{"compound": "PbFeMn2", "space_group": "P4/mmm", "method": "r2SCAN", "magnetic moment [μB/atom]": 2.6}